1. H loss from cyclo[C(CCH)CCHCHCH]* to the surface, giving cyclo[C(CC)CCHCHCH]* + H*, on Al/Ni-terminated NiAl(110): harmonic transition-state theory on rev-vdW-DF2 (remark: this method missed its lab check on barriers) log10 of the forward rate coefficient in s⁻¹ at 200 °C 3.5, log10 of the forward rate coefficient in s⁻¹ at 300 °C 5.2, log10 of the forward rate coefficient in s⁻¹ at 400 °C 6.4, log10(k_rev/s⁻¹) at 300 °C, per site at unit coverages 6.3
2. the reaction cyclo[C(CH(CH3)2)CHCHC(CH2)CHCH]* + O* → cyclo[C(C(CH3)2)CHCHC(CH2)CHCH]* + OH* on Ru(0001): harmonic transition-state theory on optB88-vdW//rev-vdW-DF2 (remark: the same calculation in rev-vdW-DF2 missed its lab check on barriers) log10 k_fwd (s⁻¹ per site, unit coverages) at 200 °C -3.4, log10 k_fwd (s⁻¹ per site, unit coverages) at 300 °C -0.5, log10 k_fwd (s⁻¹ per site, unit coverages) at 400 °C 1.6, log10(k_rev/s⁻¹) at 300 °C, per site at unit coverages 4.2
3. reaction Mo(CH3NCH2)(N(CH3)2)3* → Mo(N(CH3)2)3* + CH3NCH2* on Mo(111): harmonic transition-state theory on RPBE//rev-vdW-DF2 log10 of the forward rate coefficient in s⁻¹ at 200 °C 13.0, log10 of the forward rate coefficient in s⁻¹ at 300 °C 13.1, log10 of the forward rate coefficient in s⁻¹ at 400 °C 13.1, log10(k_rev/s⁻¹) at 300 °C, per site at unit coverages -12.6
4. Rh(CH2CHCH2)(CH2CHCH) dissociation into Rh(CH2CHCH2) and CH2CHCH on the Si-terminated (011) surface of MnP-type RhSi (lattice axes b < a < c): harmonic transition-state theory on rev-vdW-DF2 (remark: this method missed its lab check on barriers; the saddle has no imaginary mode on a rigid slab; the barrier may be too low, as DFT didn't follow the whole path) log10 of the forward rate coefficient in s⁻¹ at 200 °C 7.7, log10 of the forward rate coefficient in s⁻¹ at 300 °C 8.7, log10 of the forward rate coefficient in s⁻¹ at 400 °C 9.4, log10(k_rev/s⁻¹) at 300 °C, per site at unit coverages 5.7
5. bond-breaking step CH3CH2OH* → CH3CH2O* + H* on fluorine-precovered iridium (111), 11.6 F nm⁻², in-plane cell area 1.03 nm²: harmonic transition-state theory on rev-vdW-DF2 (remark: this method missed its lab check on clean surfaces' barriers) log10 of the forward rate coefficient in s⁻¹ at 200 °C -1.3, log10 of the forward rate coefficient in s⁻¹ at 300 °C 1.3, log10 of the forward rate coefficient in s⁻¹ at 400 °C 3.1, log10(k_rev/s⁻¹) at 300 °C, per site at unit coverages 6.4
6. TiCl4* → TiCl3* + Cl* on Si-terminated C54-TiSi2(111) (8.8 preadsorbed Si/nm²), in-plane cell area 1.36 nm²: harmonic transition-state theory on rev-vdW-DF2 (remark: this method missed its lab check on clean surfaces' barriers; may be too fast, as any rise to the separated fragments isn't counted) log10 of the forward rate coefficient in s⁻¹ at 200 °C 8.8, log10 of the forward rate coefficient in s⁻¹ at 300 °C 9.4, log10 of the forward rate coefficient in s⁻¹ at 400 °C 9.8, log₁₀ of the surface reaction probability per collision from the gas phase at 300 °C -2.2
7. *W(CO)6 + *O → *W(CO)5 + *CO2 on W(110): harmonic transition-state theory on RPBE//rev-vdW-DF2 (remark: a lower minimum lies just before the saddle; DFT didn't follow the whole path) log10 k_fwd (s⁻¹ per site, unit coverages) at 200 °C 5.3, log10 k_fwd (s⁻¹ per site, unit coverages) at 300 °C 6.4, log10 k_fwd (s⁻¹ per site, unit coverages) at 400 °C 7.2
8. the reaction MeCpH* → (MeCp)* + H* on Rh(211), MeCpH: 1-methylcyclopentadiene: harmonic transition-state theory on rev-vdW-DF2 (remark: this method missed its lab check on barriers) log10 of the forward rate coefficient in s⁻¹ at 200 °C 7.6, log10 of the forward rate coefficient in s⁻¹ at 300 °C 8.5, log10 of the forward rate coefficient in s⁻¹ at 400 °C 9.2, log10(k_rev/s⁻¹) at 300 °C, per site at unit coverages 4.8, log₁₀ of the surface reaction probability per collision from the gas phase at 300 °C 0.0
9. chlorine transfer from adsorbed Ta(NH)Cl2 to the N-terminated ε-TaN(10-11) surface to form adsorbed Ta(NH)Cl: harmonic transition-state theory on r²SCAN+rVV10//rev-vdW-DF2 (remark: the same calculation in rev-vdW-DF2 missed its lab check on barriers; the barrier may be far too high, as the path may not begin at the reactant's lowest pose) log10 of the forward rate coefficient in s⁻¹ at 200 °C 5.7, log10 of the forward rate coefficient in s⁻¹ at 300 °C 6.9, log10 of the forward rate coefficient in s⁻¹ at 400 °C 7.8, log10(k_rev/s⁻¹) at 300 °C, per site at unit coverages 5.3
10. reaction NiCp2* → Ni(Cp)* + (Cp)* on Ni/Si-terminated NiSi(111) precovered with 1.9 (Cp) per nm², in-plane cell area 1.54 nm²: harmonic transition-state theory on rev-vdW-DF2 (remark: this method missed its lab check on clean surfaces' barriers; DFT didn't follow the whole path; may be too fast, as any rise to the separated fragments isn't counted) log10 of the forward rate coefficient in s⁻¹ at 200 °C -0.7, log10 of the forward rate coefficient in s⁻¹ at 300 °C 1.7, log10 of the forward rate coefficient in s⁻¹ at 400 °C 3.3
11. *CHNC + *O → *CNC + *OH on Co(0001): harmonic transition-state theory on optB88-vdW//rev-vdW-DF2 (remark: the same calculation in rev-vdW-DF2 missed its lab check on barriers) log10 k_fwd (s⁻¹ per site, unit coverages) at 200 °C 0.3, log10 k_fwd (s⁻¹ per site, unit coverages) at 300 °C 2.5, log10 k_fwd (s⁻¹ per site, unit coverages) at 400 °C 4.1, log10(k_rev/s⁻¹) at 300 °C, per site at unit coverages 5.8
12. the reaction CH3N(CH)CH2CN(CH3)CH3* → CH3N(C)CH2CN(CH3)CH3* + H* on Ni(111): harmonic transition-state theory on RPBE//rev-vdW-DF2 log10 of the forward rate coefficient in s⁻¹ at 200 °C 12.3, log10 of the forward rate coefficient in s⁻¹ at 300 °C 12.6, log10 of the forward rate coefficient in s⁻¹ at 400 °C 12.8, log10(k_rev/s⁻¹) at 300 °C, per site at unit coverages 6.4
13. the reaction AlH(CH2CHCH2)* → AlH* + CH2CHCH2* on Al/Ir-terminated IrAl(110): harmonic transition-state theory on r²SCAN+rVV10//rev-vdW-DF2 (remark: the same calculation in rev-vdW-DF2 missed its lab check on barriers) log10 of the forward rate coefficient in s⁻¹ at 200 °C 6.7, log10 of the forward rate coefficient in s⁻¹ at 300 °C 7.8, log10 of the forward rate coefficient in s⁻¹ at 400 °C 8.5, log10(k_rev/s⁻¹) at 300 °C, per site at unit coverages 6.1
14. the reaction SiF2I* → SiFI* + F* on Si-terminated NbSi2(10-12): harmonic transition-state theory on RPBE//rev-vdW-DF2 log10 of the forward rate coefficient in s⁻¹ at 200 °C 6.2, log10 of the forward rate coefficient in s⁻¹ at 300 °C 7.3, log10 of the forward rate coefficient in s⁻¹ at 400 °C 8.1, log10(k_rev/s⁻¹) at 300 °C, per site at unit coverages 10.7
15. reaction NH* + O* → OH* + N* on Ru/Si-terminated CsCl-type RuSi(110): harmonic transition-state theory on RPBE//rev-vdW-DF2 log10 k_fwd (s⁻¹ per site, unit coverages) at 200 °C 2.6, log10 k_fwd (s⁻¹ per site, unit coverages) at 300 °C 4.5, log10 k_fwd (s⁻¹ per site, unit coverages) at 400 °C 5.8, log10(k_rev/s⁻¹) at 300 °C, per site at unit coverages 6.3
16. dissociation of adsorbed MoCl into adsorbed Mo and Cl on Si-terminated tetragonal MoSi2(112): harmonic transition-state theory on r²SCAN+rVV10//rev-vdW-DF2 (remark: the same calculation in rev-vdW-DF2 missed its lab check on barriers) log10 of the forward rate coefficient in s⁻¹ at 200 °C -0.2, log10 of the forward rate coefficient in s⁻¹ at 300 °C 2.0, log10 of the forward rate coefficient in s⁻¹ at 400 °C 3.5, log10(k_rev/s⁻¹) at 300 °C, per site at unit coverages 7.8